First-principles data

substitutional Si on the Ru site in amorphous Ru72B28, mean across local environments, one per site
functional: PBEsol on r²SCAN geometries
remark: not checked against measurements; a learned potential made the glass; some hops differ from the host atom's; sites were chosen for an easy hop of the host's atom
binding energy to a neighbouring Ru vacancy (positive if they attract): 0.16 eV

SiH3SiH2SiH2* on iPr-amd-precovered Si-terminated CoSi2(111) (1.3 iPr-amd per nm²), 1.49 nm² cell, iPr-amd: N,N'-diisopropylacetamidinate
functional: optB88-vdW//rev-vdW-DF2
remark: the same calculation in rev-vdW-DF2 missed its lab check on clean surfaces
formation energy (against SiH4(g) and H2(g)): -0.80 eV

second transition state in the aqueous cleavage of the B-O bond of BF2-OSi(OH)3 (a cluster model of borosilicate glass) by F⁻, 3 further explicit waters, etchant at 1 mol/L, associative path; at this point: B-F forms, B-O breaks and H transfer
functional: ωB97M-V/SMD//B3LYP-D4
remark: the vibrations don't confirm a saddle
B-O Wiberg bond order (bond to the leaving group): 0.06
intrinsic atomic orbital charge on the central B: 1.14 e
intrinsic atomic orbital charge on the leaving O: -0.94 e

zinc-blende SiGe (F-43m), Au on Si's site, an ordered alloy, net spin 0 μB at charge -1 and 1 μB at charge -2
functional: r2SCAN
remark: the spin is unsure; the same atoms are lower as another defect; one charge would lose its carrier to a band; such values missed their lab check
relaxation energy (charge -1, from the geometry of charge -2): 0.08 eV
Huang Rhys factor (charge -1, from the geometry of charge -2): 5.5
effective phonon energy (charge -1, along the -1/-2 configuration coordinate): 14 meV
relaxation energy (charge -2, from the geometry of charge -1): 0.08 eV
Huang Rhys factor (charge -2, from the geometry of charge -1): 5.8
effective phonon energy (charge -2, along the -1/-2 configuration coordinate): 14 meV

α-cristobalite SiO2(101) with 4.9 single silanols per nm², reaction O-SiMe3* + Ta(NMe2)5 → O-Ta(NMe2)4* + SiMe3(NMe2) (inhibitor's displacement; following O-H* + SiMe3(NMe2) → O-SiMe3* + HNMe2; the grafted Si is bonded to one O of the surface), 1.63 nm² cell
functional: rev-vdW-DF2//r²SCAN+rVV10
remark: not checked against measurements; a lower path may exist; the saddle covers only part of the step
activation barrier (from the adsorbed state): 2.70 eV
transition-state energy (relative to the separated reactants): 1.82 eV
reverse barrier (from the adsorbed products): 2.45 eV
overall barrier (largest rise from any state to a later one, desorption included): 2.70 eV

tetragonal Nb4N3 (No. 139), oxygen interstitial migration, in its stable configuration O displaces N and occupies its site, in the direction of fastest diffusion, which lies in the (001) plane
functional: r²SCAN + harmonic transition-state theory
remark: not checked against measurements; the lowest interstitial has a host atom off its site, which may take a high barrier to reach; in the undisturbed crystal it would dissolve less, bind to vacancies more strongly and perhaps move faster; one saddle of the network is mostly a move of host atoms, with an assumed prefactor; a lower path may have been missed; reaching this path from the most stable site may cost more
log10 of the diffusivity in m²/s (100 °C): -51.6
log10 of the diffusivity in m²/s (400 °C): -31.5
log10 of the diffusivity in m²/s (800 °C): -22.2
activation energy of diffusion (Arrhenius slope at 400 °C): 3.34 eV
log10 of the diffusion prefactor D0 in m²/s (400 °C): -6.5

short-circuited Mo(110)/Hf0.5Zr0.5O2(001)/Mo(110) capacitor with a polar Pca2_1 film, 8 cation planes thick, ordered alloy, bcc Mo strained to fit the film, single domain, polarization counted from cubic fluorite, with Sn in place of all the outermost cations at its top interface
functional: PBEsol on r²SCAN+rVV10 geometries
remark: not checked against measurements; an interface reacted
difference between the polarities in the two interfaces' mean electron barrier (polarized up minus down): -0.24 eV
energy difference between the polarities (polarized up minus down): -0.75 J/m²

N diffusion along the coincidence interface of Mo(110) with N-terminated wurtzite AlN(000-1), 6:5 surface unit cells, twist angle 19.5°, in-plane strain in AlN of 1.4% and -0.6%
functional: PBEsol
remark: the same calculation in r2SCAN missed its lab check; an idealized interface
migration barrier of the interstitial N (along [-111]): 1.87 eV
migration barrier of the interstitial N (along [1-12]): 1.94 eV

initially bare GaAs(110), after adsorbing 1.5 F per nm², removal of one surface atom as GaF(g), 1.35 nm² cell
functional: rev-vdW-DF2//r²SCAN+rVV10
remark: not checked against measurements; a rebuilt layer, which a real surface needn't reach; an upper bound
removal energy (at the easiest site found, with any ligands taken from the surface): 1.87 eV

amorphous 1:2:1 indium-gallium-zinc oxide, Zn atom (bonded to 4 O; 3.89 Å from the defect) at an O vacancy (charge 0; the missing O was bonded to 1 In, 1 Ga and 1 Zn; nearest metals Ga at 1.6 Å, Zn at 1.8 Å, In at 2.5 Å, Zn at 3.2 Å and Ga at 3.3 Å)
functional: HSE06 on r²SCAN geometries
remark: such values missed their lab check; a learned potential made the glass
quadrupole coupling C_Q of ⁶⁷Zn: 24.3 MHz

ZrO2(-111) (monoclinic, clean surface), F atom (bonded to C, and to Zr of the surface; F-C 1.44 Å, F-surface Zr 2.56 Å; one of 2 alike) of intact adsorbed hexafluorobutadiene, 0.75 nm⁻² coverage
functional: r²SCAN on r²SCAN+rVV10 geometries
remark: at best metastable, as a reacted form is lower
Bader charge of F (ground state): -0.67 e
Bader charge of F (with the core hole, counting its charge): 0.03 e
adsorbate's gain of Bader electrons with the core hole (which overstates the charge transfer): 0.24
range of the initial-state F 1s shifts over the like atoms (highest less lowest): 0.24 eV

clean (-111) face of m-HfO2, reaction TaCl5 → TaCl4* + Cl* (dissociative adsorption), 1.31 nm² supercell
functional: rev-vdW-DF2//r²SCAN+rVV10
remark: r2SCAN+rVV10 missed its lab check on barriers
activation barrier (from the adsorbed state): 0.49 eV
transition-state energy (relative to the separated reactants): -2.56 eV
reverse barrier: 0.58 eV

freestanding monolayer h-BN, one impact of a neutral 5 eV O atom, incidence normal to the surface, impact site 0.1 Å from the uppermost B atom, passing 0.10 Å from B sitting at the top and 1.38 Å from N sitting at the top, target at 0 K, depths relative to the host's topmost atom, positive down
functional: r²SCAN molecular dynamics
remark: one trajectory, not a mean
distance from the projectile to its nearest atom (at 1.2 fs): 3.11 Å
distance from the projectile to its nearest atom (at 9.2 fs): 2.48 Å
distance from the projectile to its nearest atom (at 17.3 fs): 1.84 Å
distance from the projectile to its nearest atom (at 26.8 fs): 1.12 Å
distance from the projectile to its nearest atom (at 50.7 fs): 2.35 Å
distance from the projectile to its nearest atom (at 70.4 fs): 3.09 Å

reaction Mo(CH2CHCH2)Cp(CO)2* → MoCp(CO)2* + CH2CHCH2* on Mo(110) precovered with 9.1 NH per nm², surface cell area 1.75 nm²
functional: r²SCAN+rVV10//rev-vdW-DF2
remark: the same calculation in rev-vdW-DF2 missed its lab check on clean surfaces' barriers; the layer has a lower arrangement that the search missed; the layer rearranges into a higher form than its reference, and a lower one may exist; the barrier may be far too high, as the top wasn't joined to the reactant; no saddle, as the path falls straight to the products
energy of the proposed path's top above the adsorbed reactant: 0.21 eV
energy of the proposed path's top relative to the gas-phase reactant: -3.37 eV

bare Ag(111), ordered monolayer of the carboxylic acid C11H5F17O2 (R-COOH → RCOO* + ½ H2, R = 1H,1H,2H,2H-perfluorodecyl)
functional: optB88-vdW on rev-vdW-DF2 geometries
remark: this kind of calculation missed its lab check
packing density with the lowest energy per molecule (out of 2.32, 2.78 and 3.47): 3.47 molecules/nm²

amorphous-phase In2O3, hydroxyl's O at interstitial H (charge -1; with two electrons trapped on metals)
functional: r²SCAN ΔSCF
remark: a learned potential made the glass; without the cell's charged background, about 0.2 eV higher per unit of positive charge; most sites may ionize in a larger cell; some sites aren't minima in HSE06; most sites include a lasting rearrangement of the glass; most sites are probably less stable than at charge +1
core-level O 1s binding-energy shift (relative to its element's mean in the defect-free film, mean over 35 sites): 1.23 eV
core-level O 1s binding-energy shift (relative to its element's mean in the defect-free film, lowest of 35 sites): 0.48 eV
core-level O 1s binding-energy shift (relative to its element's mean in the defect-free film, highest of 35 sites): 1.96 eV
core-level O 1s binding-energy shift (relative to its element's mean in the defect-free film, mean over the 4 sites where it's bonded to 2 In): 1.19 eV
core-level O 1s binding-energy shift (relative to its element's mean in the defect-free film, mean over the 30 sites where it's bonded to 3 In): 1.24 eV

cubic silicon (Si) (No. 227), Pd interstitial at the Lomer dislocation, Burgers vector 1/2⟨110⟩, line along ⟨110⟩, glide plane (001), core structure: 5/7 ring, one defect per 15.4 Å of line
functional: dielectric-dependent r²SCAN hybrid on r²SCAN geometries
remark: the same calculation in r2SCAN missed its lab check; the crystal between the cell's cores is strongly sheared
binding energy to the dislocation (positive if they attract, charge 0): 0.97 eV

rutile (titanium dioxide), V(O) center, net magnetization 0 μB (q = +2), 1 μB (q = +1)
functional: HSE06
remark: depends on the cell's size; the host also self-traps holes; such barriers missed their lab check, and real ones can be far lower
classical capture barrier from the configuration-coordinate curves (hole capture at charge +1): 1.52 eV

w-aluminum nitride, Y(Al)-V(N) associate, charge +3, atom: N with 3 Al at 1.87 to 1.88 Å and 1 Y at 2.14 Å, 2.1 Å from the defect
functional: PBEsol ΔSCF on r²SCAN geometries
remark: such values missed their lab check
core-level N 1s binding-energy shift (relative to the perfect crystal): 0.86 eV

amorphous 2:1:2 indium-gallium-zinc oxide, O atom (neighbours Ga at 1.83 Å (which has 4 O), Zn at 1.97 Å (3 O), In at 2.13 Å (4 O); 2.75 Å from the defect) at an O vacancy (charge 0; the missing O was bonded to 2 In and 1 Zn; nearest metals In at 1.7 Å, In at 1.9 Å, Zn at 2.0 Å, Zn at 2.9 Å and Ga at 3.6 Å), spectrum broadened by 1 eV, photon energies calibrated using the experimental ZnO peak
functional: r²SCAN with a full core hole
remark: such values missed their lab check; a learned potential made the glass
onset of the O K-edge absorption (where the cross-section reaches 0.25 Mb): 531.88 eV
centroid of the O K-edge absorption (over 528 to 548 eV): 538.19 eV
peak energy of the O K-edge absorption (1st of 3 peaks): 534.6 eV
peak energy of the O K-edge absorption (2nd of 3 peaks): 536.4 eV
peak energy of the O K-edge absorption (3rd of 3 peaks): 544.7 eV

oxidation of the Ge–Si bond in the SiGe cluster model Ge(SiH3)(OH)2-SiH3 by H2O2 in aqueous solution, explicit solvation by 6 extra waters, 1 molar etchant, oxidation in more than one elementary step
functional: LC-ωPBE-D3(BJ)/SMD//B3LYP-D4
remark: this method missed its lab check; in ωB97M-V/SMD it lies below a neighboring minimum, so is no barrier from that side
Gibbs energy of the first transition state relative to the separated reactants (Si-O forms and 2 H transfers, 25 °C): 78.6 kJ/mol
Gibbs energy of the second transition state relative to the separated reactants (H transfer, 25 °C): 83.9 kJ/mol

gas-phase ligand exchange MoHCp(CO)3 + Al(CH3)3 → MoH(CH3)(CO)3 + Al(CH3)2Cp
functional: PW6B95-D3(BJ)//ωB97X-D3(BJ)
remark: not checked against measurements
reaction enthalpy at 298 K: 246.4 kJ/mol

a-GaZnO (Ga:Zn = 5:1), Ga atom (bonded to 4 O; 2.85 Å from the defect) at an O vacancy (charge +2; the missing O was bonded to 3 Ga; nearest metals Ga at 2.6 Å, Ga at 2.7 Å, Ga at 2.8 Å, Ga at 3.0 Å and Ga at 3.4 Å)
functional: HSE06 on r²SCAN geometries
remark: such values missed their lab check; a learned potential made the glass; the sign means little, as η is near 1
quadrupole coupling C_Q of ⁷¹Ga: 21.7 MHz

wurtzite ZnO (P63mc), Sn on Zn's site, net spin 0 μB at charge +2 and 1 μB at charge +1
functional: r2SCAN
remark: one charge would lose its carrier to a band; depends on the cell's size; this method missed its lab check
transition level above valence band (+2/+1): 1.27 eV
transition level below conduction band (+2/+1): -0.01 eV

Re (P63/mmc), free-standing 1.91 nm thick (10-10) film, 16 atomic layers, both faces Re-terminated and cut 0.80 Å above the next layer, 300 K, current along [1-210]
functional: r2SCAN
remark: not checked against measurements
ballistic conductance per width (Fermi level shifted by -0.2 eV): 25.4 G₀/nm
ballistic conductance per width (Fermi level shifted by -0.1 eV): 25.7 G₀/nm
ballistic conductance per width (Fermi level shifted by +0.1 eV): 25.8 G₀/nm
ballistic conductance per width (Fermi level shifted by +0.2 eV): 26.0 G₀/nm

TiN (Fm-3m), Sb on Ti's site, rich limits set by the pure elements or spontaneous vacancies, ignoring other compounds
functional: PBEsol on r²SCAN geometries
remark: not checked against measurements
solution energy (Ti-rich, Sb from bulk Sb): 6.99 eV
solution energy (N-rich, Sb from bulk Sb): 4.45 eV

an adatom of N on free-standing monolayer 1T-HfSe2
functional: r²SCAN+rVV10
remark: the same atoms are lower as another defect; not checked against measurements
formation energy when neutral (from N2 gas): 3.13 eV

(111) CdF2 surface, reaction Cd* + 2 F* + HCOOH(g) → Cd vacancy + CdF(HCOO)(g) + HF(g) at a top Cd atom (originally bonded to 7 F), 1.50 nm² surface cell
functional: RPBE//r²SCAN+rVV10
remark: r2SCAN+rVV10 missed its lab check on which materials etch
overall reaction energy per atom removed: 2.22 eV

Fe adatom/4H-SiC(0001):H (one H on each outermost Si)
functional: transition-state theory on HSE06//r²SCAN+rVV10 with r²SCAN+rVV10's prefactor
remark: the same calculation in r2SCAN+rVV10 missed its lab check on barriers
rate per path of hopping in the easiest direction (25 °C): 150 s⁻¹
rate per path of hopping in the easiest direction (100 °C): 22000 s⁻¹
rate per path of hopping in the easiest direction (250 °C): 6.2e+06 s⁻¹
rate per path of hopping in the easiest direction (400 °C): 1.4e+08 s⁻¹

metal–insulator–metal stack of o-Hf0.5Zr0.5O2 and two W(001) contacts, enriched in oxygen by 6.0 atoms per nm², O atom (bonded to 1 Si at 1.65 Å, 2 Hf at 2.35 to 2.54 Å and 1 Zr at 2.40 Å; bonded to the added Si; 4.1 Å into the orthorhombic Hf0.5Zr0.5O2 from the electrode's outer plane that the polarization points towards) at Si on Zr's site (3.5 Å into the orthorhombic Hf0.5Zr0.5O2 from the electrode's outer plane that the polarization points towards) in a stack
functional: PBEsol ΔSCF on r²SCAN geometries
remark: atoms' shifts narrowly missed their lab check; one small model of the interface; the stack has a lower, rebuilt form; atoms move off their sites; the shift's zero is unsure by a few tenths of an eV
core-level O 1s binding-energy shift (relative to the mean line 3 to 5.5 Å from the metal in the orthorhombic Hf0.5Zr0.5O2 without the defect): 1.51 eV
initial-state part of the O 1s shift (relative to the mean line 3 to 5.5 Å from the metal in the orthorhombic Hf0.5Zr0.5O2 without the defect): 1.12 eV
final-state (screening) part of the O 1s shift (relative to the mean line 3 to 5.5 Å from the metal in the orthorhombic Hf0.5Zr0.5O2 without the defect): 0.39 eV

gas-phase oxidative addition Ru(cymene) + HF → RuH(cymene)F, cymene: p-cymene
functional: ωB97M-V//ωB97X-D3(BJ) (ωB97X-V for some structures)
remark: this method missed its lab check on activation energies; one step's saddle wasn't found in DFT
transition-state enthalpy at 298 K (relative to the separated reactants, singlet path, step 2 of 2): 29.4 kJ/mol

Co(CO)4 adsorbed on the Al/Co-terminated (110) surface of CoAl precovered with Al at 14.3 nm⁻², surface cell area 0.91 nm²
functional: rev-vdW-DF2
remark: this method missed its lab check on clean surfaces; an adsorbed state may be short-lived; it may split as it lands; the clean surface was searched harder than the layer
change in adsorption energy from the clean surface (positive if weaker): 1.40 eV